Relaxed structures from a DFT study of W on Si's site at the C core of the 90° Shockley partial in SiC (F-43m)

They can include metastable forms and reference structures, such as a clean host or a free molecule. Learned potentials proposed many of the starting structures, and made any amorphous part.

The defect in the dipole's cell (C288Si287W, charge +2), relaxed in r2SCAN:
576
Lattice="15.0888 -15.1411 0.0158 16.9147 15.1411 -0.0209 0 0 12.3218" pbc="T T T"
C 15.713 -12.926 0.012
Si 17.465 -12.285 0.013
C 12.062 -10.412 0.011
C 17.398 -10.397 0.009
Si 13.849 -9.773 0.011
C 8.444 -7.883 0.014
C 13.827 -7.881 0.007
Si 15.613 -7.253 0.007
C 15.645 -5.362 0.006
C 20.927 -5.382 0.009
Si 22.698 -4.794 0.027
Si 6.601 -4.692 0.01
Si 17.431 -4.737 0.005
C 22.751 -2.901 0.029
C 27.847 -2.916 0.013
C 6.524 -2.805 0.005
C 12.193 -2.822 0.001
C 17.534 -2.845 0.003
Si 2.875 -2.194 0.011
Si 14.029 -2.196 0.004
C 2.617 -0.309 0.033
C 14.289 -0.313 0.005
Si 0.816 0.322 0.007
Si 6.051 0.361 0.018
C 16.272 2.212 -0.001
C 27.291 2.158 0.016
Si 18.063 2.845 0.001
Si 29.07 2.836 0.001
Si 12.82 2.901 0.001
C 18.149 4.734 0
C 23.55 4.679 0.026
C 12.865 4.767 0.007
Si 25.361 5.339 0.007
Si 14.625 5.38 0.004
Si 19.936 5.362 0.01
C 9.34 7.243 -0.001
C 14.634 7.258 0.007
C 19.965 7.253 0
Si 11.103 7.851 0.022
Si 16.396 7.89 0.001
Si 21.75 7.892 0.008
C 16.362 9.777 -0.003
C 21.731 9.787 -0.007
Si 12.829 10.353 0.01
Si 18.126 10.411 -0.007
C 18.03 12.299 -0.014
Si 14.476 12.905 -0.013
Si 10.911 0.502 0.139
Si 23.522 2.766 0.107
C 11.081 9.718 0.051
Si 24.52 -2.339 0.184
C 25.067 -0.506 0.633
Si 8.812 0.506 1.167
C 26.597 -0.494 1.327
C 9.409 -2.732 1.449
C 14.743 -10.405 1.55
C 20.033 -10.367 1.532
Si 16.513 -9.77 1.548
C 11.133 -7.884 1.546
C 16.494 -7.884 1.546
C 21.777 -7.882 1.54
Si 18.264 -7.252 1.545
Si 12.936 -7.249 1.548
C 12.967 -5.351 1.548
C 18.292 -5.369 1.545
C 7.55 -5.297 1.546
Si 20.065 -4.758 1.548
Si 9.369 -4.657 1.508
Si 14.772 -4.728 1.547
C 20.147 -2.87 1.543
C 14.877 -2.835 1.549
Si 16.691 -2.205 1.542
Si 11.336 -2.149 1.528
C 22.17 -0.383 1.493
C 16.931 -0.317 1.528
Si 18.749 0.309 1.503
Si 30.182 0.312 1.518
C 3.263 2.228 1.534
C 13.645 2.221 1.542
C 18.956 2.2 1.528
C 8.448 2.319 1.467
Si 20.779 2.81 1.541
Si 4.986 2.903 1.517
Si 10.198 2.948 1.526
Si 15.417 2.852 1.542
C 15.492 4.739 1.543
C 20.844 4.711 1.54
C 26.247 4.668 1.537
C 10.219 4.797 1.54
Si 6.699 5.4 1.509
Si 11.986 5.383 1.546
Si 17.266 5.372 1.542
C 17.288 7.261 1.541
C 22.667 7.253 1.545
Si 13.745 7.874 1.549
Si 19.065 7.896 1.54
C 19.04 9.788 1.535
Si 15.462 10.396 1.539
Si 20.819 10.434 1.534
C 15.371 12.282 1.528
Si 17.111 12.931 1.526
C 16.889 14.822 1.522
C 13.061 -12.934 1.552
Si 14.826 -12.293 1.553
Si 11.142 -9.797 1.552
Si 23.546 -7.296 1.553
Si 7.547 -7.224 1.558
C 23.542 -5.445 1.563
Si 25.291 -4.842 1.631
C 3.825 -2.814 1.554
Si 21.918 -2.279 1.559
Si 26.97 -2.333 1.563
Si 5.61 -2.143 1.568
C 5.337 -0.258 1.614
C 11.754 -0.298 1.59
Si 3.484 0.344 1.565
Si 13.495 0.33 1.56
Si 26.284 2.735 1.556
Si 22.647 5.339 1.57
C 11.987 7.247 1.559
C 13.713 9.752 1.553
C 25.265 -2.995 1.726
C 24.388 2.105 1.66
Si 23.914 0.225 1.882
C 9.091 -0.277 2.893
Si 8.601 -2.102 3.021
C 29.278 -0.333 3.017
Si 21.331 0.265 3.021
Si 27.408 0.265 2.973
Si 7.579 2.947 3.016
C 7.581 4.802 3.044
C 15.72 -12.926 3.091
Si 17.472 -12.286 3.094
C 12.055 -10.42 3.088
C 17.399 -10.402 3.088
Si 13.843 -9.778 3.087
Si 19.154 -9.761 3.082
C 8.443 -7.881 3.093
C 13.826 -7.885 3.086
C 19.134 -7.888 3.084
Si 15.612 -7.255 3.086
Si 20.897 -7.276 3.082
Si 10.241 -7.224 3.082
C 15.646 -5.365 3.085
C 20.904 -5.416 3.087
C 10.258 -5.301 3.07
Si 22.668 -4.849 3.095
Si 12.083 -4.7 3.087
Si 17.431 -4.737 3.084
Si 6.652 -4.632 3.092
C 22.675 -3.018 3.094
C 27.848 -2.9 3.11
C 12.164 -2.804 3.097
C 17.533 -2.847 3.082
C 6.646 -2.67 3.091
Si 2.868 -2.196 3.089
Si 14.021 -2.19 3.091
Si 19.319 -2.228 3.079
C 2.625 -0.307 3.088
C 14.294 -0.306 3.113
C 19.543 -0.335 3.057
Si 0.828 0.324 3.073
Si 10.862 0.348 3.092
Si 16.097 0.324 3.087
C 11.013 2.238 3.061
C 16.282 2.213 3.078
C 21.656 2.157 3.094
C 27.247 2.166 3.068
C 5.824 2.351 3.069
Si 18.076 2.844 3.073
Si 29.044 2.824 3.062
Si 12.785 2.857 3.077
C 12.844 4.738 3.085
C 18.156 4.737 3.077
C 23.546 4.685 3.123
Si 25.357 5.338 3.082
Si 9.342 5.399 3.075
Si 14.613 5.365 3.083
Si 19.947 5.365 3.08
C 14.627 7.247 3.087
C 9.338 7.254 3.085
C 19.975 7.267 3.078
Si 11.106 7.848 3.106
Si 16.392 7.885 3.081
Si 21.767 7.914 3.08
C 11.09 9.704 3.136
C 16.359 9.772 3.078
C 21.762 9.831 3.073
Si 12.827 10.358 3.1
Si 18.122 10.409 3.074
C 18.026 12.297 3.066
Si 14.468 12.917 3.061
Si 6.015 0.501 3.216
Si 23.522 2.767 3.179
Si 24.354 -2.35 3.275
C 23.838 -0.509 3.743
Si 8.107 0.511 4.252
C 22.3 -0.502 4.409
C 13.045 -12.937 4.622
Si 14.82 -12.298 4.628
C 14.74 -10.408 4.628
C 20.032 -10.364 4.631
Si 11.161 -9.772 4.626
Si 16.511 -9.773 4.627
C 11.143 -7.869 4.622
C 16.491 -7.887 4.626
C 21.779 -7.88 4.623
Si 18.261 -7.256 4.624
Si 23.547 -7.285 4.64
Si 7.545 -7.222 4.632
Si 12.942 -7.243 4.624
C 18.287 -5.376 4.625
C 23.544 -5.426 4.648
C 7.55 -5.299 4.631
C 12.973 -5.35 4.622
Si 20.058 -4.771 4.624
Si 9.366 -4.658 4.622
Si 14.776 -4.728 4.624
C 20.132 -2.894 4.623
C 3.807 -2.831 4.623
C 14.884 -2.839 4.625
C 9.402 -2.733 4.619
Si 21.899 -2.334 4.613
Si 26.962 -2.271 4.639
Si 16.693 -2.206 4.622
Si 5.576 -2.143 4.628
C 26.728 -0.372 4.561
C 16.936 -0.318 4.622
Si 3.422 0.335 4.647
Si 13.43 0.341 4.648
Si 18.733 0.313 4.602
Si 30.16 0.31 4.574
C 3.257 2.228 4.623
C 13.632 2.223 4.621
C 18.945 2.205 4.616
C 8.438 2.321 4.551
Si 15.414 2.849 4.616
Si 20.761 2.824 4.609
Si 26.35 2.82 4.631
Si 4.982 2.909 4.621
Si 10.193 2.902 4.599
C 15.49 4.737 4.622
C 20.837 4.722 4.624
C 26.283 4.718 4.618
C 10.215 4.769 4.61
Si 6.701 5.399 4.595
Si 11.981 5.372 4.628
Si 17.266 5.369 4.617
Si 22.638 5.359 4.631
C 11.986 7.239 4.641
C 17.287 7.258 4.62
C 22.663 7.265 4.625
Si 13.745 7.869 4.629
Si 19.064 7.892 4.617
C 13.715 9.745 4.632
C 19.036 9.782 4.613
Si 15.462 10.398 4.618
Si 20.813 10.426 4.611
C 15.369 12.289 4.606
Si 17.112 12.933 4.604
C 16.89 14.825 4.586
Si 25.299 -4.825 4.69
Si 11.294 -2.151 4.651
C 5.164 -0.283 4.683
C 11.573 -0.268 4.695
C 24.561 2.149 4.738
C 25.275 -2.962 4.751
Si 24.987 0.265 4.958
C 7.826 -0.284 5.962
Si 21.5 0.248 6.041
Si 8.319 -2.135 6.093
C 19.63 -0.339 6.104
C 29.362 -0.336 6.131
Si 27.577 0.265 6.088
C 21.69 2.156 6.133
C 5.875 2.256 6.146
Si 18.062 2.846 6.146
Si 7.589 2.934 6.103
C 7.58 4.79 6.129
Si 9.344 5.387 6.149
C 18.031 12.299 6.147
Si 14.474 12.908 6.147
C 15.714 -12.926 6.171
Si 17.465 -12.285 6.173
C 12.064 -10.409 6.168
C 17.398 -10.397 6.169
Si 13.851 -9.772 6.169
Si 19.152 -9.744 6.163
C 8.445 -7.876 6.174
C 13.828 -7.879 6.167
C 19.139 -7.87 6.165
Si 15.614 -7.252 6.167
Si 20.907 -7.258 6.163
Si 10.249 -7.23 6.161
C 15.645 -5.362 6.167
C 20.927 -5.382 6.169
C 10.273 -5.325 6.15
Si 22.698 -4.794 6.185
Si 6.601 -4.69 6.17
Si 12.093 -4.711 6.162
Si 17.431 -4.736 6.165
C 22.747 -2.899 6.189
C 27.844 -2.91 6.175
C 6.525 -2.803 6.167
C 12.194 -2.821 6.161
C 17.535 -2.845 6.163
Si 2.876 -2.194 6.172
Si 14.03 -2.196 6.163
Si 19.328 -2.228 6.153
C 2.617 -0.308 6.194
C 14.289 -0.313 6.164
Si 0.816 0.322 6.167
Si 16.082 0.323 6.15
Si 6.052 0.362 6.178
C 16.271 2.212 6.158
C 27.283 2.167 6.159
C 11.07 2.348 6.154
Si 23.517 2.796 6.164
Si 29.071 2.839 6.151
Si 12.82 2.9 6.161
C 18.148 4.735 6.159
C 23.55 4.697 6.178
C 12.865 4.767 6.168
Si 14.625 5.38 6.164
Si 19.935 5.364 6.155
Si 25.363 5.351 6.152
C 9.34 7.244 6.16
C 14.635 7.257 6.168
C 19.964 7.256 6.16
Si 11.103 7.852 6.183
Si 16.397 7.891 6.161
Si 21.748 7.9 6.157
C 11.081 9.72 6.212
C 16.363 9.777 6.159
C 21.73 9.793 6.155
Si 12.828 10.356 6.17
Si 18.126 10.412 6.154
Si 24.512 -2.322 6.339
Si 10.911 0.503 6.299
C 25.057 -0.455 6.803
Si 8.812 0.506 7.328
C 26.587 -0.478 7.488
C 9.409 -2.732 7.61
C 8.448 2.319 7.628
C 13.062 -12.932 7.707
Si 14.828 -12.292 7.711
C 14.744 -10.404 7.709
C 20.033 -10.367 7.692
Si 11.163 -9.783 7.708
Si 16.514 -9.77 7.709
C 11.138 -7.877 7.706
C 16.494 -7.884 7.707
C 21.777 -7.882 7.7
Si 18.264 -7.254 7.706
Si 23.546 -7.296 7.713
Si 7.548 -7.22 7.713
Si 12.941 -7.245 7.708
C 18.29 -5.371 7.706
C 23.542 -5.443 7.723
C 7.55 -5.297 7.707
C 12.968 -5.348 7.708
Si 20.062 -4.764 7.708
Si 9.37 -4.655 7.668
Si 14.773 -4.728 7.707
C 20.139 -2.877 7.704
C 3.825 -2.813 7.717
C 14.876 -2.835 7.709
Si 21.907 -2.3 7.718
Si 26.967 -2.326 7.721
Si 16.688 -2.207 7.7
Si 5.611 -2.143 7.729
Si 11.337 -2.149 7.688
C 22.145 -0.397 7.659
C 16.926 -0.318 7.686
Si 3.484 0.344 7.726
Si 13.495 0.33 7.72
Si 18.739 0.303 7.653
Si 30.183 0.313 7.675
C 3.263 2.228 7.695
C 13.645 2.221 7.703
C 18.944 2.197 7.683
Si 20.751 2.81 7.652
Si 26.369 2.778 7.7
Si 4.986 2.904 7.678
Si 10.199 2.948 7.687
Si 15.417 2.852 7.701
C 15.493 4.738 7.704
C 20.841 4.708 7.698
C 26.263 4.686 7.691
C 10.219 4.797 7.701
Si 6.699 5.401 7.67
Si 11.987 5.382 7.707
Si 17.266 5.372 7.7
Si 22.628 5.361 7.684
C 11.988 7.247 7.72
C 17.289 7.261 7.702
C 22.665 7.261 7.703
Si 13.746 7.874 7.71
Si 19.065 7.896 7.699
C 13.713 9.752 7.712
C 19.04 9.788 7.697
Si 15.463 10.396 7.699
Si 20.819 10.435 7.695
C 15.371 12.283 7.688
Si 17.112 12.931 7.686
C 16.889 14.822 7.681
Si 25.291 -4.84 7.788
C 5.337 -0.258 7.775
C 11.754 -0.298 7.751
C 24.424 2.169 7.794
C 25.26 -2.984 7.879
Si 23.867 0.157 8.075
C 9.091 -0.277 9.055
Si 27.419 0.26 9.129
C 12.061 -10.417 9.249
C 17.399 -10.402 9.249
Si 13.85 -9.776 9.249
Si 19.154 -9.762 9.243
C 13.828 -7.884 9.247
C 19.133 -7.889 9.245
Si 15.613 -7.255 9.247
Si 20.896 -7.278 9.243
Si 10.251 -7.218 9.244
C 15.644 -5.366 9.246
C 20.902 -5.418 9.249
C 10.258 -5.299 9.231
Si 12.084 -4.699 9.248
Si 17.428 -4.741 9.246
C 17.524 -2.853 9.243
Si 19.306 -2.245 9.241
Si 8.601 -2.102 9.182
C 19.511 -0.353 9.218
C 2.625 -0.307 9.249
C 29.282 -0.333 9.176
Si 21.278 0.204 9.185
Si 0.828 0.324 9.233
Si 16.094 0.323 9.247
C 21.582 2.117 9.242
C 11.014 2.238 9.222
C 16.28 2.212 9.239
C 27.266 2.166 9.225
C 5.823 2.351 9.23
Si 18.07 2.844 9.232
Si 29.067 2.827 9.223
Si 7.579 2.947 9.177
Si 12.786 2.856 9.238
C 12.845 4.737 9.246
C 18.156 4.735 9.238
C 7.581 4.802 9.205
Si 9.342 5.399 9.236
Si 14.614 5.365 9.244
Si 19.942 5.365 9.239
Si 25.407 5.357 9.241
C 14.627 7.247 9.247
C 9.338 7.255 9.245
C 19.975 7.263 9.239
Si 16.392 7.885 9.242
Si 21.764 7.912 9.241
C 16.359 9.772 9.239
C 21.762 9.828 9.235
Si 18.123 10.409 9.235
C 18.026 12.296 9.227
Si 14.47 12.916 9.22
C 15.72 -12.926 9.251
Si 17.472 -12.286 9.254
C 8.448 -7.878 9.254
Si 22.667 -4.855 9.257
Si 6.652 -4.633 9.253
C 22.671 -3.02 9.257
C 27.848 -2.899 9.266
C 12.163 -2.803 9.258
C 6.646 -2.671 9.253
Si 2.868 -2.197 9.25
Si 14.02 -2.19 9.252
C 14.292 -0.306 9.273
Si 10.862 0.348 9.253
C 23.555 4.705 9.258
Si 11.106 7.847 9.265
C 11.09 9.705 9.293
Si 12.828 10.357 9.258
Si 24.354 -2.37 9.434
Si 6.015 0.501 9.377
W 23.513 2.706 9.391
C 23.81 -0.494 9.942
Si 8.107 0.511 10.413
C 22.285 -0.503 10.574
C 26.745 -0.383 10.716
Si 30.164 0.309 10.736
C 8.438 2.321 10.712
C 16.892 14.825 10.747
C 13.049 -12.937 10.787
Si 14.823 -12.298 10.791
C 14.741 -10.408 10.791
C 20.031 -10.364 10.793
Si 11.172 -9.77 10.792
Si 16.512 -9.773 10.789
C 11.145 -7.87 10.783
C 16.491 -7.887 10.788
C 21.779 -7.88 10.784
Si 18.261 -7.258 10.785
Si 23.547 -7.287 10.801
Si 7.549 -7.226 10.798
Si 12.944 -7.243 10.787
C 12.972 -5.35 10.783
C 18.286 -5.377 10.787
C 23.544 -5.428 10.809
C 7.549 -5.304 10.792
Si 20.057 -4.775 10.787
Si 25.3 -4.831 10.849
Si 9.366 -4.659 10.784
Si 14.775 -4.729 10.786
C 20.129 -2.896 10.785
C 3.807 -2.833 10.784
C 14.881 -2.84 10.786
C 9.402 -2.735 10.78
Si 21.896 -2.344 10.782
Si 26.969 -2.282 10.799
Si 11.294 -2.152 10.813
Si 16.689 -2.208 10.785
Si 5.575 -2.144 10.79
C 5.164 -0.284 10.844
C 16.929 -0.32 10.785
Si 3.421 0.335 10.808
Si 13.43 0.341 10.81
Si 18.72 0.305 10.772
C 3.256 2.228 10.784
C 13.633 2.223 10.783
C 18.933 2.2 10.778
Si 15.415 2.849 10.779
Si 20.731 2.824 10.811
Si 26.414 2.816 10.804
Si 4.981 2.909 10.782
Si 10.193 2.902 10.76
C 15.49 4.736 10.783
C 20.832 4.715 10.785
C 26.291 4.711 10.781
C 10.215 4.769 10.771
Si 6.7 5.399 10.756
Si 11.981 5.371 10.788
Si 17.266 5.368 10.78
Si 22.623 5.352 10.836
C 11.986 7.239 10.801
C 17.287 7.256 10.781
C 22.666 7.253 10.783
Si 13.745 7.868 10.79
Si 19.064 7.89 10.78
C 13.715 9.744 10.791
C 19.036 9.78 10.774
Si 15.462 10.397 10.778
Si 20.813 10.424 10.774
C 15.37 12.288 10.766
Si 17.113 12.932 10.764
C 25.278 -2.968 10.908
C 11.573 -0.268 10.856
C 24.626 2.105 10.956
Si 25.024 0.205 11.162
C 7.826 -0.285 12.123
Si 21.492 0.248 12.221
Si 19.152 -9.744 12.325
C 19.138 -7.87 12.326
Si 20.907 -7.258 12.325
Si 10.247 -7.234 12.326
C 10.272 -5.327 12.311
Si 12.092 -4.712 12.324
Si 19.328 -2.228 12.319
Si 8.319 -2.136 12.255
C 19.626 -0.339 12.266
C 29.369 -0.339 12.291
Si 16.082 0.322 12.317
Si 27.587 0.258 12.256
C 21.684 2.154 12.296
C 5.875 2.255 12.306
C 11.07 2.347 12.315
Si 7.588 2.934 12.264
C 7.579 4.79 12.29
Si 9.344 5.386 12.31
